* Cu2CdGeSe2S2 [C2]: r2SCAN modulus of rigidity 27 GPa, Young's modulus 72 GPa
* tungsten aluminum boride (W2AlB2) [Pmmn]: r2SCAN mean atomic volume 11.1 Å3/atom